Simulation summary

* solid Al(C9H16NO2)3 (C9H16NO2 has SMILES CCOCCN=C(C)C=C(C)[O-]), molecular crystal, space group P21/c, 4 formula units per primitive cell, hypothetical packing copied from the Ga analogue: rev-vdW-DF2 average Al–O bond length 1.886 Å, average Al–N bond length 2.052 Å, intermolecular d_min(H···H) 2.11 Å, shortest intermolecular carbon–hydrogen contact distance 2.75 Å, shortest intermolecular oxygen–hydrogen contact distance 2.48 Å